Computed values

hydroxylated hexagonal La₂O₃(0001) surface at a coverage of 10.0 OH nm⁻², Hf atom (bonded to 4 Cl, and to 2 O of the surface) of intact adsorbed HfCl4, coverage 0.83 per nm² by r²SCAN ΔSCF on r²SCAN+rVV10 geometries (remark: its lab check passed, but had no case like this; one of several forms of this termination; the surface is metastable, as it has a lower form; its calibration, in a metal, may not carry over; a bond of the surface opens; a little less sure, as it converged slowly; less sure for a transition metal in a compound) → EB(Hf 4f7/2) (adsorbate-free surface E_vac = 0, calibrated to one experimental line) 20.28 eV
monoclinic HfO2 (space group P21/c), Sc on Hf's site next to Zr on Hf's site, charge +1, spin 1, about C1 symmetry, nucleus: Zr with 7 O at 2.04 to 2.28 Å, part of the defect, 4.53 Å from the atom with the most spin by DD-PBE0 on HSE06 geometries (remark: the isotropic part is numerically unsure by about 3 MHz; the isotropic part lacks core polarization) → ⁹¹Zr isotropic hyperfine coupling constant 0.76 MHz
amorphous In-Ga-Zn oxide (In:Ga:Zn = 1:4:1), Zn atom (bonded to 4 O at 1.95 to 2.08 Å), defect-free, quenched sample 3 by LAK on r²SCAN geometries (remark: such values missed their lab check; a learned potential made the glass; the sign means little, as η is near 1) → ⁶⁷Zn quadrupole coupling C_Q (eQV_zz/h) 21.1 MHz
ordered Ga₀.₅Al₀.₅Sb (space group P4̄m2, no. 115), W_Al defect, an ordered alloy by r²SCAN+rVV10 with HSE06 band edges (remark: spin-orbit coupling matters here, and is left out; less sure for a partly filled d or f shell; a charge may not be stable) → acceptor ionization energy (0/-1) 1.03 eV, transition level ε(0/-1) measured down from the CBM 0.06 eV